First-principles data

Calculations on ilmenite-type ZnGeO3 (space group R-3) with HSE06@PBE yield a calculated widest gap near the Fermi level of 4.297 eV and a calculated gap between filled and empty levels of 4.297 eV.
With r²SCAN+D3(BJ)-ATM, we obtain for ordered Ga0.125Al0.875 (space group R-3m, no. 166) a density of states at the Fermi level of 0.382 states/eV per atom.
Calculations on ordered Si1.5Ge1.5N4 (space group Cc, no. 9) with PBEsol yield a bulk modulus of 199 GPa.
With PET-MAD-S 1.6 (machine-learned potential), we obtain for niobium diboride (NbB2) (space group Cmmm, no. 65) a volume of 9.3 Å³/atom.